With r2SCAN on HSE06 geometries, we obtain for Ti on the Si site neighboring O in an interstitial position in 4H-SiC (space group P6<sub>3</sub>mc) (4H polytype, charge -1, spin 1/2, on the quasi-cubic site of Si, about Cs symmetry, nucleus: Si with 4 C at 1.84 to 1.92 Å, 2.96 Å from the atom with the most spin) (remark: this charge is never the stable one; sensitive to the k-mesh; rough, as it's sensitive to the k-mesh; the isotropic part lacks core polarization) a ²⁹Si isotropic hyperfine coupling constant of 3.15 MHz and an axial component b of the ²⁹Si hyperfine tensor (A∥ = a + 2b) of -2.61 MHz.